Computed values

| Compound | Space group | System | Method | Remark | Result |
|---|---|---|---|---|---|
| InGaSe2 | - | substitutional Pb on the In site in a sheet, substitution level 1/9 | DFT-PBEsol | - | unit-cell edge length a 3.886 Å; height difference Δz between the highest and lowest atoms 5.230 Å; average distance from the dopant site to its 4 nearest neighbors 2.774 Å; relative change in area per atom 1.130 % |
| Ni2PAs | P3m1 | neutral P monovacancy, supercell size: 36 atoms, reference: pure elements | MACE-MPA-0 (machine-learned potential) | - | E_form 0.85 eV |
| Ba2CaHfZr2O9 | Amm2 | - | DFT-PBE | - | mass density 6.133 g cm⁻³; average nearest-neighbour interatomic distance 2.199 Å; unit-cell edge length a 4.183 Å; unit-cell parameter b 5.929 Å; cell length c 17.90 Å; mean bond length at the Hf site for 6-fold coordination 2.088 Å |
| LiSrSbS3 | P21/c | - | r2SCAN+SOC | doubtful: it includes the strain energy of another functional's geometry | enthalpy of formation -1.37 eV per atom |
| GaAl2P3(010) slab | Imm2 | film 11.7 angstroms in thickness | DFT (LDA) | - | ionization potential 5.71 eV |
| Ti4Co4SbAs3 | P-43m | - | DFT-PBE | doubtful | directionally averaged hole effective mass (harmonic mean) 1.419 m0 |
| GeBiSbTe4 | - | sheet | DFT-HSE06 | - | calculated largest energy gap near the Fermi level 0.558 eV; calculated energy gap between occupied and unoccupied states 0.558 eV |
| AgO | - | (101) film, around 8 angstroms thick, outermost oxygen swapped out for selenium | PBE+D3(BJ) | - | density of states within about 0.2 eV of the Fermi energy 0.373 states/eV per atom |
| ZrV2 | I41/amd | substitutional Hf on the Zr site, doped at 1 in 8, biaxially strained by -1.2% in the (001) plane | PET-OMat-S (machine-learned potential) | - | ΔE_sub -0.05 eV |
| ilmenite-type LiAsO3 | R-3 | Ge substituting for As, 1 in 8 | DFT (LDA) | - | unit-cell edge length a 4.820 Å; cell length c 13.82 Å; average distance from the dopant site to its 6 nearest neighbors 1.888 Å; lattice volume change on a per-atom basis 0.131 % |
| In2PAs | P1 | - | RPBE | doubtful: the gap is so narrow that the bands may be inverted | directionally averaged hole effective mass (harmonic mean) 0.051 m0 |
| CoNi(110) slab | P4/mmm | film 6.9 angstroms in thickness | DFT-PBEsol | - | magnetic moment 1.22 μB/atom |